Computed values

## monoclinic ZrO2(010) between TiN(001) electrodes, N atom (bonded to 5 Ti at 2.03 to 2.20 Å; 2.9 Å from the defect's centre; in the electrode's outer plane) at O on N's site (in the electrode's outer plane) in a stack
r²SCAN ΔSCF results
remark: atoms' shifts narrowly missed their lab check; one small model of the interface; the stack has a lower, rebuilt form; the stack's own moments are left out
Fermi-level-referenced N 1s binding energy (calibrated with one measured line): 396.55 eV
N 1s core-electron binding energy (CEBE) minus its mean inside the electrode without the defect: -0.48 eV

## amorphous SiO2 with 4.1 F per nm², N atom (bonded to 2 H and C, and to Si of the surface) of intact adsorbed BuNH2, coverage 0.69 per nm²
PBEsol ΔSCF on r²SCAN+rVV10 geometries results
remark: its lab check passed, but had no case like this; one small patch, and a learned potential made the glass; the surface is metastable, as it has a lower form
N 1s BE (vs. E_vac of the adsorbate-free surface, one-point calibration to experiment): 407.23 eV

## bare Al(111), N atom (in NH2; bonded to 2 H, and to 2 Al of the surface) of the adsorbed product of the step NH3 → NH2* + H* (NH3 dissociates at a bond to H), coverage 0.91 per nm²
PBEsol ΔSCF on r²SCAN+rVV10 geometries results
remark: its lab check passed, but had no case like this; the product may have lower forms
N 1s BE (vs. E_F, one-point calibration to experiment): 398.63 eV

## β-Si₃N₄(101̄0) surface with 4.5 NH₂ and 4.5 NH groups per nm², surface N atom (bonded to 2 H and Si, and to Zn of the adsorbate; donating 2 H bonds to N; level with the adsorbate-free surface's top heavy atom) beside intact adsorbed ZnEt2, coverage 0.76 × 10¹⁴ cm⁻²
r²SCAN ΔSCF on r²SCAN+rVV10 geometries results
remark: its lab check passed, but had no case like this
N 1s BE (vs. E_vac of the adsorbate-free surface, one-point calibration to experiment): 402.39 eV
N 1s BE shift from the substrate signal: 1.04 eV
N 1s CLS in the initial-state approximation, relative to the substrate peak: 0.49 eV
screening component of the substrate-referenced nitrogen 1s binding-energy shift: 0.55 eV

## hydroxylated α-Al₂O₃(0001) slab carrying 15.3 bridging OH groups per square nanometer of surface, N atom (in a molecule with no bond to the surface; bonded to H, C and Si; donating an H bond to O) of intact adsorbed SiH2(NHtBu)2, coverage 0.73 × 10¹⁴ cm⁻²
HSE06 ΔSCF on r²SCAN+rVV10 geometries results
remark: its lab check passed, but had no case like this
N 1s BE (vs. E_vac of the adsorbate-free surface, one-point calibration to experiment): 402.45 eV

## bare Ta(110), N atom (in C4H12NSi; bonded to 2 C and Si, and to Ta of the surface) of reacted SiMe2(NMe2)2 (split into C4H12NSi (on Ta), C2H5N (on Ta) and H (on Ta)), coverage 0.81 per nm²
PBEsol ΔSCF on r²SCAN+rVV10 geometries results
remark: its lab check passed, but had no case like this; other products may be lower
N 1s BE (vs. E_F, one-point calibration to experiment): 399.23 eV

## bare monoclinic HfO2(-111), N atom (bonded to 3 Si, and to Hf of the surface) of intact adsorbed trisilylamine, coverage 0.76 per nm²
PBEsol ΔSCF on r²SCAN+rVV10 geometries results
remark: its lab check passed, but had no case like this; at best metastable, as a reacted form is lower
N 1s BE (vs. E_vac of the adsorbate-free surface, one-point calibration to experiment): 403.35 eV

## bare TiN(100), N atom (in C2H6N; bonded to 2 C, and to Ti of the surface) of the adsorbed product of the step ZrCp(NMe2)3 → Zr(C5H5)(NMe2)2* + NMe2*, coverage 0.86 per nm²
PBEsol ΔSCF on r²SCAN+rVV10 geometries results
remark: its lab check passed, but had no case like this; the program warned about the relaxation's electronic state; the product may have lower forms; the hole is probably overscreened in this small cell
N 1s BE (vs. E_F, one-point calibration to experiment): 398.03 eV
N 1s BE shift from the substrate signal: 0.60 eV

## SiO₂/4H-SiC stack with (0001) and (000-1) interfaces, added N atom (bonded to 3 Si at 1.77 to 1.78 Å; 0.9 Å into the 4H-SiC from the interface at the C face (000-1) of 4H-SiC) at a C dangling bond (backed by three Si) with N in place of the C (charge 0; 0.9 Å into the 4H-SiC from the interface at the C face (000-1) of 4H-SiC) in a stack
PBEsol ΔSCF on HSE06 geometries results
remark: atoms' shifts narrowly missed their lab check; one small model of the interface
N 1s BE (vs. 4H-SiC VBM, calibrated to one measured line): 396.73 eV

## (2×1)-reconstructed Si(100) surface with each dimer atom capped by one H, N atom (in a molecule with no bond to the surface; bonded to 2 C and Ta; N-C 1.45 Å, N-Ta 1.98 Å) of intact adsorbed Ta(NMe2)5, coverage 0.85 × 10¹⁴ cm⁻²
r²SCAN ΔSCF on r²SCAN+rVV10 geometries results
remark: its lab check passed, but had no case like this
N 1s BE (vs. E_vac of the adsorbate-free surface, one-point calibration to experiment): 402.67 eV

## InGaZnO₄ (amorphous, 6.9 surface OH per nm²), N atom (bonded to H, C and Si, and to Ga of the surface) of intact adsorbed SiH2(NHtBu)2, coverage 0.43 × 10¹⁴ cm⁻²
r²SCAN ΔSCF on r²SCAN+rVV10 geometries results
remark: its lab check passed, but had no case like this; one small patch, and a learned potential made the glass; the surface is metastable, as it has a lower form; a bond of the surface opens
N 1s BE (vs. E_vac of the adsorbate-free surface, one-point calibration to experiment): 403.64 eV

## bare AlN(101̄0) surface, N atom (in C8H24N4Ta; bonded to 2 C and Ta, and to Al of the surface; one of 2 alike) of reacted Ta(NMe2)5 (split into C8H24N4Ta (on Al and N) and C2H6N (on Al)), coverage 0.59 × 10¹⁴ cm⁻²
HSE06 ΔSCF on r²SCAN+rVV10 geometries results
remark: its lab check passed, but had no case like this; other products may be lower
N 1s BE (vs. E_vac of the adsorbate-free surface, one-point calibration to experiment): 404.25 eV
N 1s BE shift from the substrate signal: 3.13 eV

## bare Pd(111), N atom (in H3N2; bonded to H and N, and to Pd of the surface) of the adsorbed product of the step N2H4 → NHNH2* + H* (N2H4 dissociates at a bond to H), coverage 0.95 per nm²
r²SCAN ΔSCF on r²SCAN+rVV10 geometries results
remark: the product may have lower forms
N 1s BE (vs. E_F, one-point calibration to experiment): 398.03 eV

## pristine Cu(111), N atom (bonded to 2 H and C, and to Cu of the surface) of intact adsorbed (3-aminopropyl)triethoxysilane, coverage 0.67 × 10¹⁴ cm⁻²
r²SCAN ΔSCF on r²SCAN+rVV10 geometries results
remark: its lab check passed, but had no case like this
N 1s BE (vs. E_F, one-point calibration to experiment): 399.72 eV

## pristine monoclinic ZrO₂(1̄11), N atom (bonded to H, N and C) of intact adsorbed benzotriazole, coverage 0.75 × 10¹⁴ cm⁻²
r²SCAN ΔSCF on r²SCAN+rVV10 geometries results
remark: its lab check passed, but had no case like this
N 1s BE (vs. E_vac of the adsorbate-free surface, one-point calibration to experiment): 407.51 eV

## hydroxylated anatase TiO₂(001) at a terminal OH coverage of 4.7 nm⁻², N atom (bonded to 2 C and Si, and to Ti of the surface) of intact adsorbed trimethyl(pyrrolidino)silane, coverage 0.78 × 10¹⁴ cm⁻²
PBEsol ΔSCF on r²SCAN+rVV10 geometries results
remark: its lab check passed, but had no case like this; the real surface's full reconstruction is left out; at best metastable, as a reacted form is lower
N 1s BE (vs. E_vac of the adsorbate-free surface, one-point calibration to experiment): 403.99 eV

## bare cubic TaN(100), distorted, N atom (bonded to 3 H, and to Ta of the surface) of intact adsorbed NH3, coverage 0.65 per nm²
PBEsol ΔSCF on r²SCAN+rVV10 geometries results
remark: its lab check passed, but had no case like this; the thin slab distorts; the surface is metastable, as it has a lower form; the slab is probably too thin, so it may be 0.4 eV off
N 1s BE (vs. E_F, one-point calibration to experiment): 400.96 eV
N 1s BE shift from the substrate signal: 2.33 eV

## nitrided Si(001)/SiO₂ stack, added N atom (bonded to 3 Si at 1.83 to 1.85 Å; 1.8 Å into the Si from the interface) at a Si dangling bond (backed by three Si) with N in place of the Si (charge 0; 1.8 Å into the Si from the interface) in a stack
PBEsol ΔSCF on HSE06 geometries results
remark: atoms' shifts narrowly missed their lab check; one small model of the interface
Si-VBM-referenced N 1s binding energy E_b with single-line calibration to experiment: 397.64 eV

## amorphous Al2O3 on amorphous InGaZn4O7, added N atom (bonded to 2 Al at 1.86 to 1.91 Å, 1 Ga at 1.95 Å and 1 Zn at 1.99 Å; 1.3 Å into the amorphous Al2O3 from the interface) at an O vacancy with 2 N in place of 2 O beside it (charge +2; 1.2 Å into the amorphous Al2O3 from the interface) in a stack
PBEsol ΔSCF on HSE06 geometries results
remark: atoms' shifts narrowly missed their lab check; one small model of the interface; includes a wider rearrangement of the stack
core-level N 1s binding energy (on a scale that puts the mean O 1s line of the amorphous Al2O3 at 531 eV, calibrated to one measured line of each element): 397.36 eV

## pristine W(110), N atom (in C2H6N; bonded to 2 C, and to 2 W of the surface) of the adsorbed product of the step Ta(NMe2)5 → Ta(NMe2)4* + NMe2*, coverage 0.88 × 10¹⁴ cm⁻²
RPBE ΔSCF on r²SCAN+rVV10 geometries results
remark: its lab check passed, but had no case like this; the product may have lower forms
N 1s BE (vs. E_F, one-point calibration to experiment): 398.81 eV

## amorphous HfO₂/amorphous InGa₃Zn₂O₈ heterostructure, added N atom (bonded to 1 Ga at 1.87 Å and 2 Hf at 1.98 to 2.06 Å; 0.8 Å into the amorphous HfO2 from the interface) at an O vacancy with 2 N in place of 2 O beside it (charge 0; 0.2 Å into the amorphous InGa3Zn2O8 from the interface) in a stack
PBEsol ΔSCF on HSE06 geometries results
remark: atoms' shifts narrowly missed their lab check; one small model of the interface; includes a wider rearrangement of the stack; atoms move off their sites
core-level N 1s binding energy (on a scale that puts the mean O 1s line of the amorphous HfO2 at 531 eV, calibrated to one measured line of each element): 396.63 eV

## TiN(001)/m-HfO₂(010)/TiN(001) stack with 7.5 extra O atoms per nm², N atom (bonded to 1 C at 1.42 Å and 4 Ti at 2.16 to 2.22 Å; bonded to the added C; in the electrode's outer plane) at C on O's site (1.0 Å outside the electrode's outer plane) in a stack
r²SCAN ΔSCF results
remark: atoms' shifts narrowly missed their lab check; one small model of the interface; includes a wider rearrangement of the stack; atoms move off their sites
Fermi-level-referenced N 1s binding energy (calibrated with one measured line): 397.68 eV
N 1s core-electron binding energy (CEBE) minus its mean inside the electrode without the defect: 0.62 eV

## clean (001)-oriented C54 TiSi₂ surface, N atom (in C6H18HfN3; bonded to 2 C and Hf) of reacted HfCp(NMe2)3 (split into C6H18HfN3 (on Si and Ti) and C5H5 (on Ti)), coverage 0.64 × 10¹⁴ cm⁻²
RPBE ΔSCF on r²SCAN+rVV10 geometries results
remark: its lab check passed, but had no case like this; the thin slab distorts; the surface is metastable, as it has a lower form; other products may be lower; the hole is probably overscreened in this small cell; a charge-transfer final state, so the main line may lie higher
N 1s BE (vs. E_F, one-point calibration to experiment): 398.14 eV

## bare hexagonal La2O3(0001), N atom (bonded to 2 C, and to La of the surface) of intact adsorbed pyridine, coverage 0.83 per nm²
r²SCAN ΔSCF on r²SCAN+rVV10 geometries results
remark: its lab check passed, but had no case like this; a little less sure, as it converged slowly
N 1s BE (vs. E_vac of the adsorbate-free surface, one-point calibration to experiment): 404.23 eV